Simulation summary

scalar-relativistic Hartree-Fock gives the isolated neutral P–Re diatomic system (lowest-energy state found, separate α and β spatial orbitals) (remark: unlike r2SCAN's) a 2M_S at R = 1.8 Å of 2 and a 2M_S at R = 2 Å of 4.
B2GP-PLYP-D3(BJ)//ωB97X-D3(BJ) gives the gas-phase dissociative electron attachment e⁻ + Cd(OH)2 → Cd(OH)⁻ + OH (remark: not checked against measurements) a thermochemical threshold at 0 K of 1.70 eV.